{"compound": "amorphous InGaZnO4 with a low mass density of 5.53 g cm⁻³", "system": "O atom (bonded to 1 In, 1 Ga and 1 Zn; 3.21 Å from the defect) at an O vacancy holding two H (charge +2; as one H on metal and a hydroxyl; the missing O was bonded to 2 In and 2 Zn; nearest metals In at 1.9 Å, In at 2.1 Å, Zn at 2.4 Å, Zn at 3.1 Å and Ga at 3.6 Å)", "method": "r2SCAN", "remark": "not checked against measurements; a learned potential made the glass; without the cell's charged background, about 0.2 eV higher per unit of positive charge; with the core hole its sign may differ", "initial-state O 1s binding-energy shift (relative to its element's mean in the defect-free film) [eV]": 0.33, "initial-state O 1s binding-energy shift (relative to the same atom without the defect) [eV]": 0.21}